crystal & system & functional & remark & result \\
\hline
missing silicon atom on the C40 NbSi2(11-20) surface terminated by a mixed niobium–silicon layer & ideal cut, lowest-energy termination & PBEsol & the same calculation in r2SCAN missed its lab check on pure metals' adatoms; its lowest form is Si vacancy plus Si on Nb's site plus Nb on Si's site; this ideal face wouldn't be stable in equilibrium & migration barrier (along [001]) 1.89 eV; activation energy of diffusion, formation plus migration (along [001], stoichiometric crystal at 300 °C) 3.28 eV; migration barrier counted from the lowest metastable state on its path (along [001]) 1.76 eV \\
Ti_ad on Al-terminated D0_22-Al3Ti(103) & ideal cut, lowest-energy termination & RPBE & the same calculation in r2SCAN missed its lab check on pure metals' adatoms; its lowest form is Ti on Al's site plus Al adatom; a lower path may exist; uses lower magnetic states in which it wasn't relaxed; this ideal face wouldn't be stable in equilibrium & migration barrier (across [010]) 1.77 eV; activation energy of diffusion, formation plus migration (across [010], stoichiometric crystal at 300 °C) 2.64 eV; migration barrier counted from the lowest metastable state on its path (across [010]) 1.27 eV \\